DFT results

monoclinic HfO2 (P2_1/c, no. 14), oxygen-site selenium, at the O site with 3 Hf neighbors (average distance 2.08 Å), spin moment 1 μB in the +3 charge state and 0 μB in the +2 charge state
functional: DD-r2SCAN
remark: it has rearranged away from the named sites; one charge is never the lowest (negative U); such values missed their lab check
vertical emission energy if radiative (electron capture at charge +3): 3.78 eV
vertical photoionization energy (electron release from charge +2): 6.10 eV

diamond cubic Si (Fd-3m), Mn on Si's site, net spin 3 μB at charge 0 and 4 μB at charge -1
functional: DD-r2SCAN
remark: may be a broken-symmetry spin state; such values missed their lab check
vertical emission energy if radiative (electron capture at charge 0): 0.41 eV
vertical photoionization energy (electron release from charge -1): 0.61 eV
vertical emission energy if radiative (hole capture at charge -1): 0.54 eV
vertical photoionization energy (hole release from charge 0): 0.74 eV

beta-Si3N4 (P63/m), interstitial Pt, net spin 0 μB at charge +2 and 1 μB at charge +1
functional: DFT (r2SCAN)
remark: the spin is unsure; a lower electronic state was found; such energies were too low in their lab check
vertical emission energy if radiative (electron capture at charge +2): 3.68 eV
vertical photoionization energy (hole release from charge +2): 1.30 eV